## Zr4CN3 in #221, biaxially strained by -3% in the (001) plane
PBEsol results
density ρ: 7.588 g/cm3
mean distance to the closest neighbouring atom: 2.223 Å
min. N–1NN distance: 2.223 Å
maximum first-shell N–neighbour separation r_max: 2.319 Å
relative change in the (001) interplanar spacing: 1.184 %

## Ge3N4 in #220, [110] axis strained uniaxially by -2.4%
PBEsol results
density ρ: 5.818 g/cm3
mean distance to the closest neighbouring atom: 1.840 Å
min. N–1NN distance: 1.836 Å
maximum first-shell N–neighbour separation r_max: 1.849 Å
mean transverse strain ε_trans: 0.661 %
expt.: unstrained Ge3N4 (hexagonal): density 5.25 g/cm³ (powder, 298 K)